First-principles data

crystal & system & theory & remark & result \\
\hline
bare Ru(0001) & tetrakis(dimethylamido)hafnium adsorbed on a full inhibitor layer of phenol (bound by phenol → C6H5O* + ½ H2; 2.5 per nm²), less one molecule per cell,, 1.57 nm² cell & r2SCAN+rVV10 & - & shortest H–Ru distance between the molecule and the surface (H in the molecule, Ru in the surface) 2.71 Å; vertical distance of the precursor's Hf above the undisturbed layer's highest heavy atom 3.1 Å; net molecular charge in the adsorbed state (Bader partitioning) 0.00 e \\
amorphous Al2O3 with 7.2 OH per nm², carrying the product of O-H* + Ru(acac)2(CO)2 → O-Ru(acac)(CO)2* + Hacac & H2 adsorbed, 2.22 nm² cell & r2SCAN+rVV10 & one patch of a glass that a learned potential made; the slab has a lower form & shortest H–Ru distance between the molecule and the surface (H in the molecule, Ru in the surface) 1.77 Å; maximum H–H bond extension Δr/r_0 in the molecule on adsorption 13 %; net molecular charge in the adsorbed state (Bader partitioning) 0.03 e \\